Simulation summary

CoCrNb (Imma, #74), under 3 GPa pressure | PET-OMat-S (machine-learned potential) (remark: without LO-TO splitting) | highest optical phonon frequency at Γ: 328 cm-1
Ge (P2<sub>1</sub>/m, #11) | r2SCAN | lowest q = 0 optical phonon frequency ν<sub>opt</sub> (minus sign if imaginary): 55.52 cm-1 | Tr(κ<sub>L</sub>)/3 at room temperature: 22.02 W/mK | orientation-averaged phonon thermal conductivity at room temperature for isotopically pure material: 23.86 W/mK [measured: Ge (Fd-3m): thermal conductivity = 0.599 W/(cm K), or 59.9 W/(m K) (300 K, high-purity)]